Calculated properties

DFT (r2SCAN) predicts that YFe₃ intermetallic (R3̄m) (-0.75% uniaxial deformation along [0001]) has a lattice constant a of 5.203 Å, a lattice constant c of 24.18 Å, a density of 6.762 g/cm³, a mean distance to the nearest neighbour of 2.596 Å, a shortest distance from Y to its first shell of neighbours of 3.002 Å and a longest distance from Y to its first shell of neighbours of 3.439 Å. When unstrained YFe3 (PuNi3 type, R-3m) is measured, a = 5.133, c = 24.6 Å.

DFT (PBE) predicts that Ba₂LaNbO₆ (barium lanthanum niobium oxide) (C2/m) (-1.5% uniaxial deformation along [001]) has a lattice constant a of 10.57 Å, a lattice constant b of 6.179 Å, a lattice constant c of 6.110 Å, a density of 6.089 g/cm³, a mean distance to the nearest neighbour of 2.188 Å and a shortest distance from Ba to its first shell of neighbours of 2.689 Å.

DFT (PBEsol) predicts that YSc₇N₈ (yttrium scandium nitride) (P2/m) (-4.5% (001) biaxial strain) has a lattice constant a of 5.287 Å, a lattice constant b of 3.051 Å, a lattice constant c of 10.80 Å, a density of 4.981 g/cm³, a mean distance to the nearest neighbour of 2.189 Å and a shortest distance from Y to its first shell of neighbours of 2.271 Å.

DFT (PBEsol) gives NiMnB₂P₂ (Pm) (+2.4% (010) biaxial strain) a lattice constant a of 4.597 Å, a lattice constant b of 2.940 Å, a lattice constant c of 5.090 Å, a density of 5.034 g/cm³, a mean distance to the nearest neighbour of 2.026 Å and a shortest distance from P to its first shell of neighbours of 1.974 Å.